* IrFe2Ti [F-43m]: r2SCAN meta-GGA mean Bader basin volume (Ti) 8.9 Å³, mean Bader basin volume (Fe) 11.9 Å³, mean Bader basin volume (Ir) 21.0 Å³
* GdCaNaF6 [P3]: r2SCAN meta-GGA electrons per atom (filled shells, Gd 5d) 1.0, band centre from the valence band top (filled shells, Gd 5d) -2.22 eV, electrons per atom (filled shells, Gd 4f) 7.0, band centre from the valence band top (filled shells, Gd 4f) -0.49 eV, electrons per atom (filled shells, F 2p) 5.7, band centre from the valence band top (filled shells, F 2p) -1.30 eV
* Li2Co(CO3)2·4H2O [C2/c]: HSE06 hybrid DFT sizes of the largest moments within atomic spheres (Co) 2.61 μB
* Np2LaCs3Te6 [C2/m]: r²SCAN+rVV10 electron density of states mass 1.3 m_e, effective density of conduction states at 300 K 3.7e+19 per cm³, distance to the next conduction band of its spin 0.10 eV, hole mass 5.5 m_e, hole density of states mass 3.2 m_e, effective density of valence states at 300 K 1.4e+20 per cm³
* Re3Nd2B6 [C2/c]: r2SCAN meta-GGA nearest neighbours (B–B) 1.80 Å, nearest neighbours (Re–B) 2.12 Å, nearest neighbours (Nd–B) 2.74 Å
* Ga3AgFr2F12 [R-3m]: r2SCAN meta-GGA electron density of states mass 0.47 m_e, effective density of conduction states at 300 K 8.2e+18 per cm³, distance to the next conduction band 2.99 eV, hole density of states mass 38 m_e, effective density of valence states at 300 K 6e+21 per cm³, distance to the next valence band 0.00 eV
* YCmSe3 [Cmcm]: r²SCAN+rVV10 nearest neighbours (Y–Se) 2.78 Å, nearest neighbours (Cm–Se) 2.88 Å
* PuTm3Cs3S8 [R-3m]: r²SCAN+rVV10 shifted to the HSE06 gap (remark: 4f levels left out) calculated onset above band gap 0.20 eV, onset of direct absorption at 10 per μm 3.99 eV, direct absorption at 589 nm 0.28 per μm, efficiency of an ideal solar cell 0.5 μm thick by direct absorption 17.4 %